Computed values

diffusion of the pair of substitutional S and a vacancy on Ni sites along the (101) twin boundary in MnP-type NiSi was studied in r²SCAN (remark: not checked against measurements), where its E<sub>seg</sub> relative to the same defect in bulk NiSi (negative = bound) equals -1.82 eV.
Within rev-vdW-DF2, diffusion of the interstitial H along the coincidence interface of Pnma NiSi(010) with two sheets of graphene (matched at 4:21 surface cells, rotated by 12.6°, graphene strained by 2.4% and 1%) (remark: the same calculation in r2SCAN missed its lab check; an idealized interface) is found to have an E<sub>seg</sub> relative to the same defect in bulk NiSi (negative = bound) of -1.47 eV.